1. Pt1 Rh1 Ti2 (space group C2/m): r2SCAN net magnetic moment 0.00 μB per atom
2. Co3 In16 Y4 (space group P4/mmm): r2SCAN net magnetic moment 0.00 μB per atom